DFT results

Q: What does r²SCAN give for an O atom (bonded to 1 In and 2 Ga; 3.86 Å from the defect) at interstitial H (charge -1; as a hydroxyl; nearest metals Zn at 2.4 Å, Zn at 2.4 Å, Zn at 2.4 Å, Ga at 2.6 Å and In at 2.7 Å) in amorphous In-Ga-Zn-O (In:Ga:Zn = 1:3:2) (remark: not checked against measurements; a learned potential made the glass; metals trap two of the electrons, and in HSE06 such forms are almost never as stable as charge +1; includes a lasting rearrangement of the glass; without the cell's charged background, about 0.2 eV higher per unit of positive charge; with the core hole its sign may differ)?
A: The initial-state O 1s binding energy relative to the average for oxygen in the defect-free film is 0.15 eV and the O 1s binding energy shift in the initial-state approximation, relative to the same atom without the defect is -0.34 eV.